Computed values

WC(11-20) [P-6m2]/SiO2(10-10) [P3221] by r2SCAN+rVV10 -> shortest interatomic distance across the interface 1.85 Å
TiAl3(001) [I4/mmm]/ZrGeTe4(010) [Cmc21] by r2SCAN+rVV10 -> shortest interatomic distance across the interface 2.64 Å, dipole potential step across the interface -0.0200 eV
Pt3Ge(112) [I4/mcm]/Mg2NF(101) [I41/amd] by r2SCAN+rVV10 -> shortest interatomic distance across the interface 1.88 Å, dipole potential step across the interface 2.42 eV
Fm-3m Al(110) on I41/a SrMoO4(001), fit 2 by r2SCAN+rVV10 -> shortest interatomic distance across the interface 1.82 Å, dipole potential step across the interface 0.610 eV
Cu6Sn5(100) [C2/c]/SrCl2(110) [Fm-3m] by r2SCAN+rVV10 -> shortest interatomic distance across the interface 2.38 Å, dipole potential step across the interface 1.07 eV
Ta(110) [Im-3m]/RbDyO2(0001) [R-3m] by r2SCAN+rVV10 -> shortest interatomic distance across the interface 3.85 Å, dipole potential step across the interface 3.43 eV
I41md NbAs(101) on C2/m MnPS3(001) by r2SCAN+rVV10 -> shortest interatomic distance across the interface 2.81 Å, dipole potential step across the interface 0.191 eV
In(110) [I4/mmm]/YPtSb(110) [F-43m], fit 3 by r2SCAN+rVV10 -> shortest interatomic distance across the interface 2.77 Å, dipole potential step across the interface 0.476 eV
LaMg(100) [Pm-3m]/Sr3Ti2O7(001) [I4/mmm] by r2SCAN+rVV10 -> shortest interatomic distance across the interface 2.29 Å, dipole potential step across the interface 1.24 eV
Cc Ga2Se3(010) on Fd-3m C(110), fit 2 by r2SCAN+rVV10 -> shortest interatomic distance across the interface 2.01 Å
Fd-3m LaRh2(100) on I-4 Cu2ZnSnS4(100) by r2SCAN+rVV10 -> shortest interatomic distance across the interface 2.33 Å, dipole potential step across the interface -2.19 eV
Cu(110) [Fm-3m]/Lu2WO6(100) [P2/c], fit 3 by r2SCAN+rVV10 -> shortest interatomic distance across the interface 1.91 Å, dipole potential step across the interface 0.535 eV
Au(111) [Fm-3m]/HfZrO4(001) [P21] [ferroelectric hafnia (100)], fit 3 by r2SCAN+rVV10 -> shortest interatomic distance across the interface 2.33 Å, dipole potential step across the interface 0.315 eV
Ir2P(110) [Fm-3m]/SnO2(110) [P42/mnm] by r2SCAN+rVV10 -> shortest interatomic distance across the interface 1.74 Å, dipole potential step across the interface -1.10 eV
Fm-3m Ag(110) on Fm-3m Rb2O(110), fit 3 by r2SCAN+rVV10 -> shortest interatomic distance across the interface 2.05 Å, dipole potential step across the interface 2.40 eV
P63/mmc Re(10-10) on F-43m BP(110), fit 2 by r2SCAN+rVV10 -> shortest interatomic distance across the interface 2.31 Å, dipole potential step across the interface -0.677 eV